hcp thulium (P6<sub>3</sub>/mmc) ((0001) plane strained biaxially by +3%) was studied in DFT (r2SCAN), where its net magnetic moment μ equals 1.7 Bohr magnetons per atom. In experiments on unstrained Tm (P63/mmc), the saturation moment per atom is 7.12 μB (observed saturation moment).
Within DFT (r2SCAN), Tl<sub>2</sub>Hf<sub>2</sub>MnF<sub>14</sub> (C2/m) is found to have a net magnetic moment μ of 0.3 Bohr magnetons per atom.
Within DFT-LDA, Ni3Ag4 (I4/mmm) is found to have a net magnetic moment μ of 0.1 Bohr magnetons per atom.
Within DFT (PBE), Ca<sub>2</sub>TiRuO<sub>6</sub> (P4/mmm) (fixed Sr<sub>2</sub>TiRuO<sub>6</sub> cell) is found to have a net magnetic moment μ of 0.1 Bohr magnetons per atom.
spinel nickel chromite (Fd-3m) was studied in hybrid DFT (HSE06), where its net magnetic moment μ equals 0.6 Bohr magnetons per atom. In the lab, NiCr2O4 (Fd-3m) shows a saturation moment per atom of 0.043 μB (spinel).
MnFe<sub>2</sub>Ni<sub>5</sub> (C222) ((001) plane strained biaxially by +3%) was studied in DFT-LDA, where its net magnetic moment μ equals 1.4 Bohr magnetons per atom.
Within DFT-LDA, PdNi<sub>7</sub> (P2/m) (+3% equibiaxial strain in (001), other strain components zero) is found to have a net magnetic moment μ of 0.6 Bohr magnetons per atom.
Within DFT (PBE), CaCu5-type YCo<sub>5</sub> ((10-10) plane strained biaxially by -0.5%) is found to have a net magnetic moment μ of 1.2 Bohr magnetons per atom. As measured, unstrained YCo5 (CaCu5 type, P6/mmm) has a saturation moment per atom of 1.37 μB (1.4 K).